Simulation summary

According to HSE06 ΔSCF on r²SCAN+rVV10 geometries, a surface Y atom (bonded to 5 O, and to S of the adsorbate; 1.5 Å below the adsorbate-free surface's top heavy atom; one of 3 alike) beside the adsorbed product of the step OH* + EtSH → SEt* + H2O on OH-terminated bixbyite Y2O3(111) with a bridging OH density of 3.1 nm⁻² (coverage 0.52 per nm²) (remark: its lab check passed, but had no case like this; the product may have lower forms; less sure for a transition metal in a compound) has an Y 3d5/2 binding energy shift relative to the substrate peak of 0.25 eV.